When GeBiSb<sub>3</sub>Te<sub>7</sub> (P3m1) is calculated with PET-OMAD-S (machine-learned potential) (remark: doubtful: it includes the strain energy of another functional's geometry), the ΔH<sub>f</sub> is -0.14 eV/atom.

When SnGe2Si3N8 (Pm) is calculated with GGA-PBEsol, the calculated electronic band gap is 2.45 eV.

When Na<sub>2</sub>CdSi (F-43m) is calculated with PET-MAD-S 1.6 (machine-learned potential), the longitudinal wave velocity of the polycrystalline aggregate is 4.056 km/s, the polycrystalline shear wave velocity is 2.164 km/s and the θ<sub>D</sub> from the mean sound velocity is 263.2 K.

We ran GGA-PBEsol on Na3F2Cl (Immm) (Immm order) and found that its cell parameter a is 3.475 Å, its unit cell dimension b is 5.166 Å, its c is 10.55 Å, its mass density is 2.498 g/cm³ and its mean nearest-neighbour (NN) spacing is 2.354 Å.